Calculated properties

- tetragonal (P42/nmc) Hf0.5Zr0.5O2 with Ga on 12.5% of the cation sites and compensating vacancies on 3.12% of the O sites, clamped to the polar phase's (001) plane at -2% biaxial strain, in its own lowest orientation, one quasi-random Hf14Zr14Ga4O62 cell: r2SCAN meta-GGA (remark: not checked against measurements; the tetragonal cell is distorted, and is tetragonal only on average) mean optical permittivity 4.77
- dissociation step *Ti(NH)Cl3 → *TiCl3 + *NH on the (100) facet of TiN terminated by both N and Ti: r2SCAN+rVV10//rev-vdW-DF2 (remark: this method puts whole depositions too far uphill) reaction energy (each species adsorbed separately) 2.00 eV